the mean of r²SCAN and BEEF-vdW predicts that oxygen on Ru(0001), after 3 L of O2 at 300 K has an adsorption energy of the last O atoms of -2.26 eV and a mean O adsorption energy of -2.71 eV.

PET-MAD (a learned potential) gives oxygen on Pt(111), after 1000 L of O2 at 250 K an adsorption energy of the last O atoms of -0.794 eV and a mean O adsorption energy of -1.47 eV.

PET-MAD (a learned potential) gives surface oxygen on a monolayer Pt film on Ru(0001) after 3 × 10⁻⁶ Torr·s of O2 at 400 K an adsorption energy of the last O atoms of -0.785 eV and a mean O adsorption energy of -1.26 eV.

BEEF-vdW (VASP) predicts that O/Rh(111) (5 L O2 at 300 K) has an adsorption energy of the last O atoms of -1.69 eV and a mean O adsorption energy of -1.74 eV.

BEEF-vdW (VASP) gives surface oxygen on a monolayer Pd film on Au(111) after 30 × 10⁻⁶ Torr·s of O2 at 400 K an adsorption energy of the last O atoms of -1.19 eV and a mean O adsorption energy of -1.16 eV.

BEEF-vdW (VASP, hop ceiling: 10) predicts that O/W(110) (2 L O2 at 450 K) has an adsorption energy of the last O atoms of -3.92 eV and a mean O adsorption energy of -3.96 eV.